Ge2HfSiO8 (Pmmm) | r2SCAN meta-GGA | elastic Debye temperature: 704.4 K
Al₂STe₂ (Imm2) | DFT (PBEsol) | elastic Debye temperature: 221.7 K
Ba₄AsBr₅ (Immm) | r2SCAN meta-GGA | elastic Debye temperature: 160.6 K
Cr₂RuPt (Pmmm) | SevenNet-0 (machine-learned potential) | elastic Debye temperature: 298.1 K
Ti₃Pt₂NiSi₃ (P3m1) | r2SCAN meta-GGA | elastic Debye temperature: 428.6 K
RuPd8 (I4/mmm) | DFT (PBEsol) | elastic Debye temperature: 330.3 K
GaAl3N4 (R3m) | DFT (PBEsol) | elastic Debye temperature: 805.5 K
CrFe₃ (P6̄m2) | PET-OMat-S (machine-learned potential) | elastic Debye temperature: 501.9 K